{"formula": "Rb3KZn2SnPb", "sg": "Pm", "xc": "DFT-HSE06", "energy of mixing from Rb3KZn2Pb2 and Rb3KZn2Sn2 in the Pm structure [meV/atom]": 0.464}